First-principles data

We ran HISS on Mn2GeSe4 (Cmmm) (constrained to the Mn2SnSe4 lattice) and found that its magnetic moment per atom is 0.00 μB/atom.

We ran HSE06 on Ni2CoGa (F-43m) and found that its magnetic moment per atom is 0.76 μB/atom.

When CoPdAgIn (Pmmm) (on the lattice of PtPdAgIn) is calculated with WC, the magnetic moment per atom is 0.31 μB/atom.

We ran r2SCAN+rVV10 on ZrScRu2Co4C2 (I4/mmm) and found that its magnetic moment per atom is 0.27 μB/atom.